BEEF-vdW run on Pt₆Ni₅P (space group Immm, No. 71) finished: net magnetic moment = 0.35 μB per atom
DFT-PBEsol run on MnAg3Se4 (space group I-42m), (100) surface, 14.6 Å film finished: net magnetic moment = 0.26 μB per atom
DFT-r2SCAN run on KRhF₆ (112̄0) (space group R3̄m, No. 166), 7.5-Å-thick slab finished: net magnetic moment = 0.25 μB per atom
HLE17 run on HfTaV2S8 (space group P2/m) finished: net magnetic moment = 0.25 μB per atom